Calculated properties

r²SCAN run on amorphous oxide with a metal composition of In:Ga:Zn = 3:1:1, Zn atom (with a share of the trapped electrons; neighbours O at 1.89, 1.98 and 2.27 Å; nearest metal Ga at 2.33 Å; 1.76 Å from the defect) at an O vacancy with one H 3.9 Å away (charge -1; as H on metal; the missing O was bonded to 2 In and 1 Zn; the metals nearest to the vacant site are Ga at 1.1 Å, Zn at 1.8 Å, Zn at 2.0 Å, In at 3.3 Å and Zn at 3.4 Å) (remark: not checked against measurements; a learned potential made the glass; it may ionize in a larger cell; metals trap two of the electrons, and in HSE06 such forms are almost never as stable as charge +1; without the cell's charged background, about 0.2 eV higher per unit of positive charge; with the core hole its sign may differ) finished: initial-state ΔBE(Zn 1s) vs. the Zn mean in the defect-free film = 0.74 eV, ΔEB(Zn 1s, initial state) with respect to the same site in the defect-free cell = 0.70 eV
r²SCAN run on amorphous oxide with a metal composition of In:Ga:Zn = 1:1:2, O atom (bonded to 1 In and 2 Zn; 2.48 Å from the defect) at an O vacancy (charge +2; the missing O was bonded to 2 In and 2 Zn; nearest metals Zn at 2.3 Å, In at 2.3 Å, In at 2.4 Å, Zn at 2.9 Å and Zn at 3.2 Å) (remark: such values missed their lab check; a learned potential made the glass; includes a lasting rearrangement of the glass) finished: C_Q(¹⁷O) = -4.29 MHz, asymmetry parameter of the nuclear quadrupole interaction = 0.30
r2SCAN+rVV10//rev-vdW-DF2 run on reaction Al(Me-amd)(CH3)* → Al(CH3)* + Me-amd* on Al/Cu-terminated η2-CuAl(001) (axes b < c < a), Me-amd: N,N'-dimethylacetamidinate (remark: this method puts whole depositions too far uphill) finished: reaction energy with each species adsorbed separately = 0.66 eV
RPBE//rev-vdW-DF2 run on Si3H8* → SiH3SiH2* + SiH3* on Si-terminated NbSi2(10-12) with 3.9 N(CH3)2 nm⁻² preadsorbed, in-plane cell area 1.53 nm² (remark: not checked against measurements; an adsorbed state may be short-lived; it may split as it lands; the surface itself rearranges; the layer rearranges into a higher form than its reference, and a lower one may exist) finished: reaction energy with each species adsorbed separately = 0.40 eV
binary-encounter-Bethe (BEB) theory on Hartree-Fock orbitals with an ωB97M-V threshold run on gaseous TeCl(SH), name: chloro(sulfanyl)tellurium (remark: this method missed its lab check) finished: maximum total electron ionization cross section σ_max = 12.0 Å²
transition-state theory on RPBE with PBEsol's prefactor run on single Ta adatom at a close-packed step of Nb(110) (remark: the same calculation in r2SCAN+rVV10 missed its lab check on barriers; the slab's magnetism may be an artefact; the prefactor is assumed, and may be tenfold off) finished: kex,down per path (T = 25 °C) = 3.1e+07 s⁻¹, kex,down per path (T = 100 °C) = 2.6e+08 s⁻¹, kex,down per path (T = 250 °C) = 2.9e+09 s⁻¹, kex,down per path (T = 400 °C) = 1.1e+10 s⁻¹
r²SCAN run on hexagonal TaSi2 (tantalum disilicide) (P6222), interstitial chlorine, alternative low-energy site, Cl coordinated by 5 Si and 2 Ta, 0.87 Å from the nearest ideal Si position, with host Si displaced off-lattice (remark: rough, from a coarse k-mesh) finished: relaxation volume = 24.3 Å³
r2SCAN+rVV10 run on Ge(111) with a monolayer of H (one on each outermost Ge atom), etch step (*Ge)GeH3 → *GeH + GeH2(g) (GeH2 leaving; once the site has reacted with 2 H2), simulation cell of 1.25 nm² (remark: the saddle covers only part of the step) finished: zero point correction to the reaction barrier = -0.07 eV